Computed values

[transition-state theory on r²SCAN+rVV10 (no better than guessing on published processes)] clean (100) face of TiN versus amorphous Si₃N₄ carrying 4.3 NH₂ and 4.3 NH groups per square nanometer, initial uptake of RuO4 after the inhibitor benzotriazole (100 Pa; a layer with a one-molecule gap in each cell wherever it stays), precursor partial pressure 10 Pa (remark: this method missed its lab check on sticking probabilities; first steps on ideal surfaces, not a film's selectivity; one patch of a glass that a learned potential made; the slab has a lower form; this approach missed its lab check on selectivity; uptake on Si3N4 may be too low; uptake on TiN(100) is rough): lg of the uptake rate on TiN(100) relative to that on Si₃N₄, at 150 °C = 1.6, lg of the uptake rate on TiN(100) relative to that on Si₃N₄, at 250 °C = 1.3, lg of the uptake rate on TiN(100) relative to that on Si₃N₄, at 350 °C = 1.1
[PBEsol on rescaled r²SCAN geometries] ruthenium metal in P6₃/mmc, freestanding 0.7-nm-thick (101̄0)-oriented thin film, slab of 6 atomic layers cleaved to leave Ru 0.78 Å above the underlying plane on each face (remark: functionals differ widely on its moments): highest atom-resolved magnetic moment = 0.00 Bohr magnetons
[r²SCAN+rVV10] short-circuited SrRuO₃(001)/wurtzite Al₀.₆₇Sc₀.₃₃N(0001)/SrRuO₃(001) capacitor with RuO₂-terminated electrodes, 8 cation planes thick, ordered alloy with zigzag chains of the rarer cation, cubic perovskite SrRuO3 strained to fit the film, single domain, at the interface that the polarization points away from (remark: not checked against measurements; the electrode is strained by up to 6.2%; an electrode reconstructed; an interface reacted): number of contacts per unit area between film Sc and electrode Sr atoms = 1.2 per nm², minimum d(Sc–Sr) across the interface (film Sc, electrode Sr) = 3.74 Å, average Sc–Sr contact length (Sc in the film, Sr in the electrode) = 3.74 Å
[rev-vdW-DF2] clean Si(001)-2×1, band of the antisymmetric Si-Cl stretch of Cl bonded to Si (one mode per cell) at the reacting site after the step SiH2Cl2(g) → SiHCl2* + H* (at the two atoms of one dimer (bare Ge and bare Ge)), 2.4 nm² cell (remark: not checked against measurements; the product may have lower forms): IR intensity per cell with the field normal to the surface = 0.7 km/mol
[r²SCAN ΔSCF on r²SCAN+rVV10 geometries] bare Mo(110) surface, Cl atom (bonded to Si, and to Mo of the surface) of intact adsorbed SiH2Cl2, coverage 0.89 × 10¹⁴ cm⁻² (remark: not checked against measurements; at best metastable, as a reacted form is lower): Cl 2p3/2 binding energy shift relative to Cl bonded to Si in gas-phase SiH₂Cl₂ (work function of the adsorbate-free surface added) = -2.95 eV, initial-state contribution to the chlorine 2p3/2 chemical shift from chlorine bonded to silicon in SiH₂Cl₂ vapour, corrected by adding the adsorbate-free substrate's work function = 0.17 eV, final-state contribution to the Cl 2p3/2 core-level shift relative to Cl bonded to Si in gas-phase SiH₂Cl₂, with the work function of the adsorbate-free surface added = -3.12 eV
[non-spin-polarized r²SCAN+rVV10//rev-vdW-DF2] NHNH* dissociation to 2 NH* on Rh(211) (remark: the same calculation in rev-vdW-DF2 missed its lab check; these minima needn't be the lowest): forward energy barrier measured from the nearest reactant-side minimum along the reaction path = 0.478 eV, reverse activation energy relative to the adjacent product-side local minimum = 1.328 eV
[RPBE//rev-vdW-DF2] reaction cyclo[CH2CH2CHCHCH]* → CpH* + H* on Si-terminated hexagonal MoSi2(10-11): barrier height from the adsorbed reactant to the transition state = 0.90 eV
[r2SCAN] nickel monosilicide in Pnma, vacancy-assisted gallium migration, Si-site species + V_Si pair, cell setting with b < a < c (remark: not checked against measurements): vacancy–solute binding energy, positive for attraction = -0.05 eV